Simulation summary

CaWO4 [I41/a], Ru substituting for Ca, 25% Ru | HSE06 | calculated widest gap in the density of states around EF 2.600 eV | calculated highest occupied to lowest unoccupied eigenvalue gap 2.600 eV | total magnetization of the cell 4 μB | maximum site-projected spin moment 3.296 μB
AlSiY(1 1 0) [I41md, tetragonal], d_slab = 4.3 Å | LDA | electron work function 3.68 eV
Co2Ti2Y(1 0 0) [I4/mmm, tetragonal], d_slab = 12.3 Å | BEEF-vdW (remark: doubtful: it includes the strain energy of another functional's geometry) | γ_surf 1.89 J/m2
In6IrSr [Pmma, orthorhombic], neutral antisite strontium on the indium sublattice (Sr_{In}) (site 1 of 5), 32-site supercell, all Δμ = 0 relative to the elemental phases | r2SCAN | E_f 0.78 eV
CoPt2Zr(1 0 0) [I4/mmm, tetragonal], d_slab = 3.9 Å | HSE06 | electron work function 4.47 eV
KPZn(11-20) [P63/mmc, hexagonal], d_slab = 6.1 Å | HISS (remark: doubtful: it includes the strain energy of another functional's geometry) | γ_surf 0.62 J/m2
ScTeS [Cmcm] | r2SCAN | lattice parameter along the a axis 3.978 Å | b 14.54 Å | c lattice constant 5.278 Å
SrRhPdP2 [I-4m2] | PBEsol | volume 16.6 Å³ per atom
FeCo5 [P-62m] | LDA | net magnetic moment μ 1.65 μ_B/atom
CaPd2PAs [I4mm], Bi substituting for As, 1 in 9 | LDA (remark: doubtful: it includes the strain energy of another functional's geometry) | substitution energy 1.13 eV
AsLaNiRhSn [P4/nmm, tetragonal] | r2SCAN | volume 19.3 Å³ per atom
AgSSeY [Cmm2, orthorhombic] | r2SCAN | lattice parameter along the a axis 9.183 Å | b 9.675 Å | c lattice constant 4.173 Å
AuCsTe2Zn [C2/m, monoclinic], copper atom occupying a zinc lattice site (Cu_{Zn}), site fraction 1/6 | r2SCAN | substitution energy 1.43 eV
A15 CoV3, antimony atom occupying a cobalt lattice site (Sb_{Co}), site fraction 1/8 | AM05 | DOS near EF (about ±0.4 eV) 1.153 states/eV per atom
ordered Si0.5Ge0.25Sn0.25 [R-3m, rhombohedral] | HSEsol | DOS near EF (about ±0.4 eV) 0.022 states/eV per atom
MnNi4Pd [P4mm, tetragonal] | r2SCAN | net magnetic moment μ 1.18 μ_B/atom
ordered Mg0.75Cd0.25O [Pmn21, orthorhombic], copper atom occupying a cadmium lattice site (Cu_{Cd}), site fraction 1/4 | r²SCAN+D3(BJ)-ATM | total magnetization of the cell 1 μB | maximum site-projected spin moment 0.698 μB
eta-carbide-type Cu2OTi4, chromium atom occupying a titanium lattice site (Cr_{Ti}) (6-fold site), site fraction 1/16 | PBEsol | DOS near EF (about ±0.4 eV) 0.912 states/eV per atom | spin polarization ratio near the Fermi energy -2.59 % | total magnetization of the cell 1.254 μB | maximum site-projected spin moment 0.466 μB
LiMgWPd9 [I4/mmm] | AM05 (remark: doubtful: it includes the strain energy of another functional's geometry) | heat of formation -0.27 eV/atom
AuCuSn2 [R-3, rhombohedral] | HSE06 (remark: doubtful: it includes the strain energy of another functional's geometry) | heat of formation -0.07 eV/atom
Hf6Zr2CN7 [Pmmm], B substituting for N (site 5 of 5), 1 in 14 | PBEsol | substitution energy 2.18 eV
NTiV2 [P4/nmm, tetragonal] | PET-OMat-S (machine-learned potential) | volume 11.8 Å³ per atom
Al4AuPdY2 [Amm2, orthorhombic] | rev-vdW-DF2 | DOS near EF (about ±0.4 eV) 0.298 states/eV per atom
NiRh3 [Pmmm, orthorhombic] | PBEsol (remark: without LO-TO splitting) | highest-frequency Γ mode without LO–TO splitting 250 1/cm